Compound, System, Theory, Remark, Result
interstitial O in amorphous InGaZnO4 of low density (4.75 g/cm³), "at a site where it rests at charge 0 as a peroxide ion, with O bonded to Ga at 1.90 Å, In at 2.28 Å, and O bonded to Zn at 2.15 Å, In at 2.25 Å, In at 2.26 Å", HISS, "a learned potential made the glass; not checked against measurements, and a related check on crystals missed; one site in one model; includes a lasting rearrangement of the glass", (2-/0) charge transition level below the CBM 1.43 eV; (2-/0) charge transition level above the VBM 2.03 eV
a-SiO2 with an OH site density of 4.1 sites/nm², "reaction [C4H9O3P]H* + HfCl4 → [C4H9O3P]HfCl3* + HCl at a full inhibitor layer of butylphosphonic acid (bound by BuPO3H2 + OH* → PC4H10O3* + H2O; 3.4 per nm²), 1.45 nm² cell, gas at 10 Pa", transition-state theory on r²SCAN+rVV10, not checked against measurements; a chelated product may be lower; an unconfirmed saddle; one patch of a glass that a learned potential made; the separated products may be too high; the slab has a lower form; with estimated vibrations, "log10 of the net turnover frequency in s⁻¹ at 150 °C, neglecting competing reactions 1.4; log10 of the net turnover frequency in s⁻¹ at 250 °C, neglecting competing reactions 3.8; log10 of the net turnover frequency in s⁻¹ at 350 °C, neglecting competing reactions 4.1"